First-principles data

1. monoclinic zirconium dioxide (#14), Ca incorporated on the Zr sublattice adjacent to F incorporated on the O sublattice, charge 0, spin 1/2, on the O site with 3 Zr at a mean 2.09 Å, about C1 symmetry, nucleus: Zr with 7 O at 2.05 to 2.27 Å, 3.24 Å from the atom with the most spin: DD-PBE0 on HSE06 geometries (remark: this charge is never the stable one) ⁹¹Zr quadrupole coupling constant CQ -23.9 MHz, N↑ − N↓ in the atom's Voronoi cell -0.003 electrons
2. HZO (#7), C incorporated on the O sublattice adjacent to F incorporated on the O sublattice, polar orthorhombic phase, Hf and Zr in alternate (001) planes, charge -2, spin 1/2, on the O site with 1 Hf and 2 Zr at a mean 2.11 Å and the O site with 2 Hf and 2 Zr at a mean 2.19 Å, about C1 symmetry, nucleus: Zr with 7 O at 2.08 to 2.22 Å, 3.31 Å from the atom with the most spin: PBEsol on HSE06 geometries (remark: not checked against measurements) ⁹¹Zr quadrupole coupling constant CQ 15.6 MHz